DFT results

With ωB97M-V//PBE0-D3(BJ), we obtain for gaseous PtI4 (remark: spin-contaminated; the program warned about an electronic state; a species has a lower, rearranged form) a ground-state 2S+1 of 1. Calculations on gaseous Sb(SiH3) (name: (silyl)antimony) with ωB97M-V//ωB97X-D3(BJ) yield a 2S+1 (ground state) of 3.